1. I1 Mg2 P1 (R3m): PBEsol average volume per atom 29.7 Å³/atom
2. Ag2 In5 Sn1 (P4mm): PET-MAD-S 1.6 (machine-learned potential) average volume per atom 23.2 Å³/atom